Simulation summary

bare (110) face of RuAl, As atom (bonded to 3 H, and to Ru of the surface) of intact adsorbed AsH3, adsorbate coverage of 1.00 per nm² by r2SCAN+rVV10 (remark: at best metastable, as a reacted form is lower) → length of the As–H bond 1.51 Å, distance from adsorbate As to the bonded surface Ru atom 2.42 Å, height above the topmost non-hydrogen atom of the adsorbate-free surface 2.5 Å
clean C54-TiSi₂(001) slab, As atom (in AsH2; bonded to 2 H, and to Si and Ti of the surface) of reacted AsH3 (split into AsH2 (on Si and Ti) and H (on Si and Ti)), adsorbate coverage of 0.64 per nm² by r2SCAN+rVV10 (remark: the thin slab distorts; the surface is metastable, as it has a lower form; other products may be lower) → length of the As–H bond 1.51 Å, distance from adsorbate As to the bonded surface Si atom 2.43 Å, distance from adsorbate As to the bonded surface Ti atom 2.66 Å, height above the topmost non-hydrogen atom of the adsorbate-free surface 2.1 Å
Mo(110) (clean surface), As atom (bonded to 3 H, and to Mo of the surface) of intact adsorbed AsH3, adsorbate coverage of 0.89 per nm² by r2SCAN+rVV10 (remark: at best metastable, as a reacted form is lower) → length of the As–H bond 1.51 Å, distance from adsorbate As to the bonded surface Mo atom 2.59 Å, height above the topmost non-hydrogen atom of the adsorbate-free surface 2.6 Å